DFT results

When the gas-phase dissociative ionization e⁻ + HfCl3(NEtMe) → HfCl2(NEtMe)⁺ (rearranged) + Cl + 2 e⁻ is calculated with B2GP-PLYP-D3(BJ)//ωB97X-D3(BJ) (remark: not checked against measurements), the reaction threshold energy from thermochemistry at 0 K is 11.75 eV.
When the electron-induced heterolytic cleavage VCl₃(SH) → VCl₂(SH)⁺ + Cl⁻ in the gas phase is calculated with CCSD(T)//ωB97X-D3(BJ) (remark: not checked against measurements; some of this molecule's thresholds have a large triples correction; spin-contaminated), the reaction threshold energy from thermochemistry at 0 K is 8.66 eV.
We ran ωB97M-V//ωB97X-D3(BJ) on the gas-phase dissociative ionization e⁻ + La(SMe)3 → La(SMe)2 + SMe⁺ + 2 e⁻ (remark: not checked against measurements) and found that its reaction threshold energy from thermochemistry at 0 K is 13.10 eV.
When the gas-phase dissociative electron attachment e⁻ + SbH2(SMe) → SbH(SMe)⁻ + H is calculated with B2GP-PLYP-D3(BJ)//ωB97X-D3(BJ) (remark: not checked against measurements), the reaction threshold energy from thermochemistry at 0 K is 1.13 eV.
We ran ωB97M-V//ωB97X-D3(BJ) on the electron-induced heterolytic cleavage Si₂H₅ → SiH₃SiH⁺ + H⁻ in the gas phase (remark: not checked against measurements) and found that its reaction threshold energy from thermochemistry at 0 K is 10.39 eV.
When the gas-phase dissociative electron attachment e⁻ + AlH3(AsH3) → AlH3⁻ + AsH3 is calculated with CCSD(T)//ωB97X-D3(BJ) (remark: not checked against measurements), the reaction threshold energy from thermochemistry at 0 K is 0.05 eV.
When the gas-phase dissociative ionization e⁻ + AcOtBu → CH3C(O)OC(CH3)2⁺ + CH3 + 2 e⁻ (parent molecule: tert-butyl acetate) is calculated with PBE0-D3(BJ)//ωB97X-D3(BJ), the reaction threshold energy from thermochemistry at 0 K is 9.90 eV.
When the gas-phase dissociative electron attachment e⁻ + 1-C4H8 → allyl + CH3⁻ (parent molecule: 1-butene, allyl: allyl radical) is calculated with PBE0-D3(BJ)//ωB97X-D3(BJ) (remark: not checked against measurements), the reaction threshold energy from thermochemistry at 0 K is 3.12 eV.
When GaHF⁺ formation from gas-phase GaH₂F (e⁻ + GaH₂F → GaHF⁺ + H + 2e⁻) is calculated with PBE0-D3(BJ)//ωB97X-D3(BJ) (remark: not checked against measurements), the reaction threshold energy from thermochemistry at 0 K is 11.17 eV.
We ran PBE0-D3(BJ)//ωB97X-D3(BJ) on the gas-phase dissociative ionization e⁻ + GeF(dmamp) → GeF⁺ + dmamp + 2 e⁻ (dmamp: 1-dimethylamino-2-methyl-2-propoxo) (remark: not checked against measurements) and found that its reaction threshold energy from thermochemistry at 0 K is 12.08 eV.
When the gas-phase dissociative electron attachment e⁻ + Mg(SiH3)2 → Mg(SiH3)⁻ + SiH3 is calculated with CCSD(T)//ωB97X-D3(BJ) (remark: not checked against measurements), the reaction threshold energy from thermochemistry at 0 K is 1.23 eV.
When the gas-phase dissociative electron attachment e⁻ + GaCpMe2 → GaCpMe⁻ (rearranged) + CH3 is calculated with ωB97M-V//ωB97X-D3(BJ) (remark: not checked against measurements), the reaction threshold energy from thermochemistry at 0 K is 1.44 eV.
We ran CCSD(T)//ωB97X-D3(BJ) on the gas-phase dissociative electron attachment e⁻ + Nb(SH)3 → Nb(SH)2⁻ + SH (remark: not checked against measurements; a ground state's spin is unsure; the neutral has a lower form) and found that its reaction threshold energy from thermochemistry at 0 K is 2.10 eV.
When TiF⁺ formation from gas-phase TiHF (e⁻ + TiHF → TiF⁺ + H + 2e⁻) is calculated with r2SCAN-D4//ωB97X-D3(BJ) (remark: not checked against measurements), the reaction threshold energy from thermochemistry at 0 K is 9.87 eV.
When the gas-phase dissociative ionization e⁻ + IrO(OH) → IrO + OH⁺ + 2 e⁻ is calculated with B2GP-PLYP-D3(BJ)//ωB97X-D3(BJ) (remark: not checked against measurements; a ground state's spin is unsure), the reaction threshold energy from thermochemistry at 0 K is 17.59 eV.
When the gas-phase DEA reaction NiFCl + e⁻ → NiF + Cl⁻ is calculated with r2SCAN-D4//ωB97X-D3(BJ) (remark: not checked against measurements; an electronic state is unsure), the reaction threshold energy from thermochemistry at 0 K is 0.95 eV.
We ran B2GP-PLYP-D3(BJ)//ωB97X-D3(BJ) on the gas-phase EI fragmentation pathway LuOCl + e⁻ → LuO + Cl⁺ + 2e⁻ (remark: not checked against measurements) and found that its reaction threshold energy from thermochemistry at 0 K is 17.24 eV.
When the gas-phase dissociative electron attachment e⁻ + BH2(tBu) → BH2 + tBu⁻ is calculated with PBE0-D3(BJ)//ωB97X-D3(BJ) (remark: not checked against measurements), the reaction threshold energy from thermochemistry at 0 K is 4.13 eV.
When the gas-phase dissociative electron attachment e⁻ + TaF4(NHMe) → TaF3(NHMe) + F⁻ is calculated with ωB97M-V//ωB97X-D3(BJ) (remark: not checked against measurements), the reaction threshold energy from thermochemistry at 0 K is 2.92 eV.
When the gas-phase ion-pair formation e⁻ + In(allyl)Me2 → InMe2⁺ + allyl⁻ + e⁻ is calculated with PBE0-D3(BJ)//ωB97X-D3(BJ) (remark: not checked against measurements), the reaction threshold energy from thermochemistry at 0 K is 7.36 eV.
We ran B2GP-PLYP-D3(BJ)//ωB97X-D3(BJ) on the gas-phase dissociative ionization e⁻ + Mg(iPr)Cl → Mg(iPr) + Cl⁺ + 2 e⁻ (remark: not checked against measurements) and found that its reaction threshold energy from thermochemistry at 0 K is 17.66 eV.
When the gas-phase DEA reaction TaF₄Cl + e⁻ → TaF₃Cl + F⁻ is calculated with ωB97M-V//ωB97X-D3(BJ) (remark: not checked against measurements), the reaction threshold energy from thermochemistry at 0 K is 2.51 eV.
When the ionizing electron–molecule collision e + Ga(OAc) → OAc + Ga⁺ + 2e in the gas phase is calculated with PBE0-D3(BJ)//ωB97X-D3(BJ) (remark: not checked against measurements), the reaction threshold energy from thermochemistry at 0 K is 10.55 eV.
We ran CCSD(T)//ωB97X-D3(BJ) on the gas-phase DEA reaction WO₂(NH₂)₂ + e⁻ → WO(NH₂)₂ + O⁻ (remark: not checked against measurements) and found that its reaction threshold energy from thermochemistry at 0 K is 5.76 eV.